Computed values

r2SCAN meta-GGA predicts that a 2D sheet of S2 Se2 Si1 Sn1 (biaxial in-plane strain ε = +3%) (remark: doubtful) has an electron affinity (EA) of 5.96 eV. MACE-MPA-0 (machine-learned potential) gives As1 Fe2 La1 N1 (space group Cmcm) ((100) biaxial strain, ε = +1%) a strain energy of 1.119 meV/atom and an average of the two in-plane principal stresses (tension taken as positive) of 1.160 GPa. rev-vdW-DF2 gives B2 N1 P1 (space group P6̄m2) (remark: doubtful) a polycrystalline shear modulus in the Voigt-Reuss-Hill approximation of 43.70 GPa, a Hill-averaged Young's modulus of 113.0 GPa, an elastic stiffness constant C11 of 438.1 GPa, an elastic stiffness constant C12 of 229.1 GPa, an elastic stiffness constant C13 of 0.23 GPa and an elastic stiffness constant C33 of 33.14 GPa. r2SCAN meta-GGA gives CsCl-type LaZn (space group Pm3̄m) a length of lattice vector a of 3.754 Å, a density of 6.413 g/cm3 and an average nearest-neighbor distance of 3.251 Å. As measured, LaZn (Pm-3m) has a = 3.76 Å (B2). DFT (PBE) predicts that Mo1 Si8 Ti2 V1 (space group C222) has a length of lattice vector a of 8.202 Å, a b lattice parameter of 8.533 Å, a lattice constant c of 4.695 Å, a density of 4.722 g/cm3, an average nearest-neighbor distance of 2.510 Å and a minimum first-shell distance around V of 2.527 Å. MACE-MPA-0+D3(BJ) (machine-learned potential) predicts that Al2 N1 P1 (space group P3m1) has an incompressibility of 124 GPa. rev-vdW-DF2 gives I2 Ni2 O1 S1 (space group Pmm2) a volume of 21.0 A^3/atom. RPBE gives rock-salt ScSb (space group Fm-3m) an elastic stiffness constant C44 of 23.14 GPa.